Relaxed structures from a DFT study of these cases:
- the reaction Hf(HCOO)2* + F* + HCOOH(g) → Hf(HCOO)3* + HF(g) at a top Hf atom (originally bonded to 6 F) on amorphous HfOF2
- the reaction Hf(HCOO)3* + F* → Hf vacancy + HfF(HCOO)3(g) at a top Hf atom (originally bonded to 6 F) on amorphous HfOF2
- the reaction Hf* + 4 F* → Hf vacancy + HfF4(g) at a top Hf atom (originally bonded to 6 F) on amorphous HfOF2
- the reaction Hf* + 4 F* + 3 HCOOH(g) → Hf vacancy + HfF(HCOO)3(g) + 3 HF(g) at a top Hf atom (originally bonded to 6 F) on amorphous HfOF2
- a top Hf atom (originally bonded to 6 F) carrying 2 HCOO (the surface has 2 F fewer) on amorphous HfOF2
- a top Hf atom (originally bonded to 6 F) carrying 3 HCOO (the surface has 3 F fewer) on amorphous HfOF2

They can include metastable forms and reference structures, such as a clean host or a free molecule. Learned potentials proposed many of the starting structures, and made any amorphous part.

A slab (C3F49H3Hf26O32), relaxed in r2SCAN+rVV10 with the first 36 atoms held:
113
Lattice="11.8 0 0 0 11.8 0 0 0 32.5" pbc="T T F"
F 8.302 3.018 6
F 3.425 2.494 6.614
F 1.346 1.052 7.099
F 0.21 4.776 7.08
F 6.943 0.965 7.198
F 10.165 1.207 7.404
F 5.303 10.45 7.397
O 11.278 10.572 7.471
O 2.032 9.123 7.688
Hf 8.49 2.426 7.787
F 11.496 7.227 7.981
Hf 2.991 1.745 8.289
F 5.58 5.36 8.307
F 3.144 11.524 8.331
F 10.253 3.521 8.374
Hf 11.736 0.439 8.486
Hf 0.27 9.194 8.462
Hf 3.799 9.376 8.499
O 4.122 7.472 8.623
O 7.626 3.801 8.783
Hf 11.379 5.32 8.775
F 4.939 1.356 8.904
F 7.758 10.149 8.856
Hf 6.371 11.631 8.862
F 3.465 3.66 9.016
F 1.748 5.72 8.99
F 9.46 5.774 9.131
O 8.056 1.02 9.328
O 1.35 1.747 9.431
Hf 3.831 5.732 9.371
F 10.28 8.85 9.618
Hf 7.201 5.455 9.745
O 7.505 7.398 9.68
O 0.691 10.729 9.743
O 5.174 10.18 9.813
O 10.751 1.074 10.111
F 0.124 4.144 10.283
F 2.792 9.3 10.312
Hf 8.433 8.902 10.434
F 11.407 6.563 10.585
O 5.393 5.435 10.717
F 6.298 0.152 10.904
F 9.153 10.892 10.96
Hf 8.943 1.124 11.11
Hf 0.335 2.29 11.2
F 3.137 6.27 11.209
F 3.445 11.599 11.217
F 9.845 2.911 11.381
F 7.248 2.467 11.474
F 8.003 5.096 11.563
O 2.143 3.077 11.709
F 4.838 8.104 11.668
O 7.044 9.554 11.734
Hf 1.561 10.488 11.717
O 0.534 8.781 11.814
Hf 5.047 10.304 11.866
O 0.929 0.612 12.109
F 4.716 2.434 12.137
O 9.228 8.171 12.171
Hf 11.183 7.352 12.46
Hf 4.881 6.175 12.553
F 10.272 0.689 12.728
F 7.868 0.633 12.876
O 3.244 9.919 12.946
F 6.127 4.321 13.144
O 10.055 5.577 13.103
O 6.735 6.781 13.124
F 5.398 0.195 13.178
O 11.694 2.815 13.19
Hf 6.413 2.055 13.296
Hf 3.07 2.975 13.322
O 0.735 6.036 13.349
O 3.576 4.892 13.47
Hf 7.527 8.631 13.455
O 0.579 10.654 13.675
F 8.127 3.177 13.775
Hf 8.091 5.316 13.794
O 5.674 9.379 13.821
Hf 0.022 0.835 14.055
O 3.995 7.199 14.111
Hf 11.365 4.526 14.219
F 2.043 1.457 14.335
F 11.16 8.369 14.337
F 4.816 2.424 14.545
F 8.263 10.123 14.627
F 1.71 3.943 14.68
Hf 2.326 6.116 14.737
F 8.578 7.26 14.673
Hf 3.86 9.096 14.661
F 10.062 11.732 15.011
F 7.132 1.231 15.145
O 1.946 8.134 15.135
F 9.619 4.62 15.287
Hf 0.687 9.665 15.34
F 7.098 5.154 15.424
O 11.152 2.417 15.56
F 2.607 10.444 15.676
F 0.363 5.609 15.786
F 0.49 11.698 15.943
O 6.384 10.756 16.198
Hf 8.318 11.686 16.156
F 3.023 5.645 16.443
C 10.323 2.46 16.53
O 4.845 9.216 16.563
O 9.371 1.687 16.73
C 5.84 9.896 16.928
O 11.275 9.212 16.957
O 9.171 9.928 17.042
H 10.465 3.275 17.249
C 10.067 9.114 17.317
H 9.806 8.246 17.933
H 6.24 9.713 17.933
F 7.876 0.118 17.992

A slab (C3F49H3Hf26O32), relaxed in r2SCAN+rVV10 with the first 36 atoms held:
113
Lattice="11.8 0 0 0 11.8 0 0 0 32.5" pbc="T T F"
F 8.302 3.018 6
F 3.425 2.494 6.614
F 1.346 1.052 7.099
F 0.21 4.776 7.08
F 6.943 0.965 7.198
F 10.165 1.207 7.404
F 5.303 10.45 7.397
O 11.278 10.572 7.471
O 2.032 9.123 7.688
Hf 8.49 2.426 7.787
F 11.496 7.227 7.981
Hf 2.991 1.745 8.289
F 5.58 5.36 8.307
F 3.144 11.524 8.331
F 10.253 3.521 8.374
Hf 11.736 0.439 8.486
Hf 0.27 9.194 8.462
Hf 3.799 9.376 8.499
O 4.122 7.472 8.623
O 7.626 3.801 8.783
Hf 11.379 5.32 8.775
F 4.939 1.356 8.904
F 7.758 10.149 8.856
Hf 6.371 11.631 8.862
F 3.465 3.66 9.016
F 1.748 5.72 8.99
F 9.46 5.774 9.131
O 8.056 1.02 9.328
O 1.35 1.747 9.431
Hf 3.831 5.732 9.371
F 10.28 8.85 9.618
Hf 7.201 5.455 9.745
O 7.505 7.398 9.68
O 0.691 10.729 9.743
O 5.174 10.18 9.813
O 10.751 1.074 10.111
F 0.055 4.155 10.311
F 2.786 9.28 10.299
Hf 8.434 8.889 10.463
F 11.414 6.564 10.562
O 5.396 5.434 10.713
F 6.316 0.161 10.904
F 9.174 10.888 10.999
Hf 8.947 1.096 11.121
Hf 0.352 2.308 11.175
F 3.152 6.331 11.188
F 3.445 11.609 11.207
F 7.285 2.514 11.406
F 9.901 2.832 11.521
O 2.157 3.115 11.585
F 8 5.129 11.572
F 4.89 8.126 11.666
Hf 1.571 10.439 11.719
O 0.512 8.766 11.767
O 7.062 9.559 11.776
Hf 5.062 10.345 11.867
O 0.935 0.591 12.043
F 4.7 2.538 12.043
O 9.227 8.156 12.182
Hf 11.179 7.344 12.446
Hf 4.895 6.214 12.534
F 7.831 0.713 12.866
O 3.271 9.871 12.879
F 10.25 0.568 12.997
F 5.333 0.302 13.135
F 6.119 4.379 13.139
O 10.08 5.536 13.055
Hf 6.372 2.162 13.211
O 0.039 2.798 13.206
Hf 3.027 3.037 13.238
O 6.738 6.827 13.166
O 0.755 5.997 13.299
O 3.549 4.934 13.398
Hf 7.5 8.667 13.533
F 8.11 3.223 13.744
O 0.716 10.613 13.7
Hf 8.126 5.354 13.788
O 5.669 9.532 13.831
Hf 0.211 0.765 13.967
O 4.025 7.213 14.089
Hf 11.391 4.533 14.18
F 2.18 1.421 14.29
F 11.231 8.251 14.33
F 8.572 10.264 14.383
F 4.727 2.539 14.451
F 8.68 7.246 14.61
Hf 3.826 9.106 14.628
F 1.747 3.928 14.707
Hf 2.34 6.132 14.712
O 6.909 1.375 15.136
O 1.961 8.12 15.06
F 9.669 4.592 15.266
O 10.836 2.111 15.416
F 7.15 5.177 15.434
Hf 0.633 9.566 15.494
F 2.664 10.453 15.646
F 0.387 5.619 15.739
F 0.303 11.678 15.855
C 6.236 0.733 15.968
H 5.183 0.984 16.145
O 7.22 8.963 16.055
C 9.904 1.808 16.184
F 10.374 9.716 16.162
O 9.474 0.62 16.331
F 3.083 5.643 16.394
O 5.024 8.736 16.432
Hf 8.594 10.598 16.441
O 6.729 11.58 16.638
H 9.423 2.601 16.763
C 6.198 8.74 16.813
F 0.856 9.371 17.383
H 6.413 8.554 17.872
F 8.567 10.137 18.267

A slab (C3F49H3Hf26O32), relaxed in r2SCAN+rVV10 with the first 36 atoms held:
113
Lattice="11.8 0 0 0 11.8 0 0 0 32.5" pbc="T T F"
F 8.302 3.018 6
F 3.425 2.494 6.614
F 1.346 1.052 7.099
F 0.21 4.776 7.08
F 6.943 0.965 7.198
F 10.165 1.207 7.404
F 5.303 10.45 7.397
O 11.278 10.572 7.471
O 2.032 9.123 7.688
Hf 8.49 2.426 7.787
F 11.496 7.227 7.981
Hf 2.991 1.745 8.289
F 5.58 5.36 8.307
F 3.144 11.524 8.331
F 10.253 3.521 8.374
Hf 11.736 0.439 8.486
Hf 0.27 9.194 8.462
Hf 3.799 9.376 8.499
O 4.122 7.472 8.623
O 7.626 3.801 8.783
Hf 11.379 5.32 8.775
F 4.939 1.356 8.904
F 7.758 10.149 8.856
Hf 6.371 11.631 8.862
F 3.465 3.66 9.016
F 1.748 5.72 8.99
F 9.46 5.774 9.131
O 8.056 1.02 9.328
O 1.35 1.747 9.431
Hf 3.831 5.732 9.371
F 10.28 8.85 9.618
Hf 7.201 5.455 9.745
O 7.505 7.398 9.68
O 0.691 10.729 9.743
O 5.174 10.18 9.813
O 10.751 1.074 10.111
F 0.131 4.147 10.282
F 2.786 9.283 10.306
Hf 8.427 8.897 10.466
F 11.39 6.557 10.607
O 5.394 5.427 10.715
F 6.252 0.179 10.889
F 9.163 10.895 10.966
Hf 8.967 1.127 11.095
Hf 0.346 2.301 11.205
F 3.135 6.262 11.206
F 3.414 11.602 11.209
F 9.89 2.904 11.42
F 7.282 2.517 11.461
F 8 5.123 11.572
O 2.156 3.063 11.706
F 4.844 8.089 11.664
Hf 1.567 10.471 11.703
O 0.508 8.785 11.81
O 7.034 9.534 11.758
Hf 5.044 10.315 11.858
O 0.881 0.59 12.085
F 4.74 2.476 12.108
O 9.217 8.164 12.197
Hf 4.893 6.175 12.545
Hf 11.156 7.369 12.476
F 7.823 0.622 12.757
F 10.218 0.693 12.871
O 3.243 9.882 12.917
F 5.339 0.228 13.148
F 6.139 4.351 13.146
O 10.057 5.551 13.093
O 11.734 2.797 13.221
O 6.72 6.805 13.169
Hf 6.422 2.041 13.258
Hf 3.103 2.986 13.312
O 0.724 6.042 13.356
O 3.578 4.902 13.468
Hf 7.494 8.657 13.543
O 0.717 10.641 13.682
F 8.087 3.15 13.834
Hf 8.093 5.325 13.799
O 5.641 9.481 13.776
Hf 0.094 0.791 14.043
O 3.98 7.199 14.088
F 8.454 10.418 14.082
Hf 11.37 4.526 14.205
F 2.113 1.439 14.281
F 11.165 8.415 14.374
F 4.859 2.438 14.533
F 8.641 7.233 14.632
Hf 3.864 9.08 14.632
F 1.728 3.931 14.686
Hf 2.319 6.117 14.733
F 7.155 0.969 15.004
O 1.927 8.131 15.126
F 10.378 11.328 15.11
F 9.64 4.568 15.283
F 7.128 5.183 15.449
Hf 0.711 9.687 15.366
O 11.021 2.229 15.556
F 0.367 5.584 15.787
O 7.285 9.302 15.841
F 2.718 10.347 15.795
Hf 8.4 11.38 15.905
F 0.728 11.752 15.935
F 3.026 5.673 16.445
O 5.153 8.856 16.385
C 10.185 2.189 16.499
O 9.299 1.315 16.672
C 6.337 9.097 16.681
O 11.444 9.366 17.131
H 10.22 2.999 17.234
F 7.081 11.528 17.282
O 9.42 10.27 17.416
H 6.603 9.148 17.741
C 10.427 9.652 17.815
H 10.431 9.317 18.86

A slab (C3F49H3Hf26O32), relaxed in r2SCAN+rVV10 with the first 36 atoms held:
113
Lattice="11.8 0 0 0 11.8 0 0 0 32.5" pbc="T T F"
F 8.302 3.018 6
F 3.425 2.494 6.614
F 1.346 1.052 7.099
F 0.21 4.776 7.08
F 6.943 0.965 7.198
F 10.165 1.207 7.404
F 5.303 10.45 7.397
O 11.278 10.572 7.471
O 2.032 9.123 7.688
Hf 8.49 2.426 7.787
F 11.496 7.227 7.981
Hf 2.991 1.745 8.289
F 5.58 5.36 8.307
F 3.144 11.524 8.331
F 10.253 3.521 8.374
Hf 11.736 0.439 8.486
Hf 0.27 9.194 8.462
Hf 3.799 9.376 8.499
O 4.122 7.472 8.623
O 7.626 3.801 8.783
Hf 11.379 5.32 8.775
F 4.939 1.356 8.904
F 7.758 10.149 8.856
Hf 6.371 11.631 8.862
F 3.465 3.66 9.016
F 1.748 5.72 8.99
F 9.46 5.774 9.131
O 8.056 1.02 9.328
O 1.35 1.747 9.431
Hf 3.831 5.732 9.371
F 10.28 8.85 9.618
Hf 7.201 5.455 9.745
O 7.505 7.398 9.68
O 0.691 10.729 9.743
O 5.174 10.18 9.813
O 10.751 1.074 10.111
F 0.081 4.156 10.302
F 2.789 9.281 10.298
Hf 8.434 8.893 10.454
F 11.4 6.555 10.562
O 5.395 5.435 10.711
F 6.309 0.16 10.9
F 9.181 10.883 10.991
Hf 8.953 1.096 11.119
Hf 0.358 2.312 11.174
F 3.151 6.314 11.196
F 3.444 11.598 11.201
F 7.28 2.486 11.447
F 9.867 2.854 11.478
O 2.171 3.093 11.616
F 8.002 5.105 11.567
F 4.881 8.119 11.661
Hf 1.553 10.443 11.722
O 0.514 8.754 11.761
O 7.055 9.574 11.77
Hf 5.039 10.31 11.857
O 0.936 0.6 12.048
F 4.715 2.481 12.057
O 9.224 8.181 12.194
Hf 4.893 6.197 12.544
Hf 11.186 7.329 12.452
F 7.838 0.652 12.876
O 3.252 9.87 12.873
F 10.24 0.606 12.956
F 5.333 0.222 13.131
F 6.123 4.369 13.123
O 10.046 5.56 13.094
O 6.746 6.823 13.136
Hf 6.366 2.076 13.228
O 11.793 2.817 13.165
Hf 3.055 3.015 13.26
O 0.738 5.976 13.297
O 3.56 4.912 13.412
Hf 7.515 8.663 13.502
O 0.653 10.623 13.677
F 8.049 3.16 13.833
Hf 8.088 5.334 13.805
O 5.66 9.419 13.884
Hf 0.187 0.786 13.967
O 4.011 7.192 14.097
Hf 11.367 4.516 14.2
F 2.157 1.425 14.286
F 11.214 8.243 14.311
F 4.775 2.5 14.47
Hf 3.785 9.091 14.624
F 1.729 3.917 14.683
Hf 2.325 6.115 14.711
F 8.577 7.28 14.686
F 8.068 10.207 14.816
O 1.93 8.105 15.041
F 6.814 1.146 15.094
F 9.615 4.597 15.269
F 7.097 5.169 15.433
O 11.047 2.316 15.458
Hf 0.618 9.583 15.47
F 2.597 10.487 15.561
F 0.368 5.608 15.746
O 9.497 0.805 15.821
F 0.304 11.713 15.847
C 9.996 1.95 16.037
O 10.388 9.727 16.161
F 3.047 5.626 16.399
Hf 7.716 11.641 16.365
O 4.6 8.922 16.64
H 9.495 2.635 16.729
O 6.021 10.606 16.821
C 5.4 9.6 17.293
C 9.896 9.734 17.302
F 0.907 9.384 17.374
O 8.798 10.323 17.564
F 7.537 1.064 17.792
H 10.407 9.225 18.125
H 5.594 9.334 18.338
